sX-LDA gives AgAuAl2O4 (space group P-6m2) (at 5 GPa) a calculated band gap of 1.64 eV.